Task: estimate the DFT (PBEsol) result for Mg$_5$In in R32.
Answer: electron-phonon resistivity at 300 K 8.3 uOhm cm